Computed values

| compound | system | functional | remark | result |
|---|---|---|---|---|
| CH2NH adsorbed on the (110) facet of Al3Ta with Al as the terminating layer | - | RPBE//rev-vdW-DF2 | the same calculation in rev-vdW-DF2 missed its lab check on binding energies | ΔG_ads (harmonic approximation, 200 °C, 10 Pa) 0.55 eV; ΔG_ads (harmonic approximation, 300 °C, 10 Pa) 0.82 eV; ΔG_ads (harmonic approximation, 400 °C, 10 Pa) 1.10 eV |
| F_O in amorphous In-Ga-Zn-O (In:Ga:Zn = 2:1:2) | O site with Ga, Zn and In neighbors at 1.80, 1.96 and 2.10 Å in the pristine host, Fermi level at the CBM, relative to ½F2 and ½O2 | DFT (r2SCAN) | a learned potential made the glass; not checked against measurements; one site in one model; in a larger cell the conduction band may take its electrons | E^f (q = -1) 1.21 eV |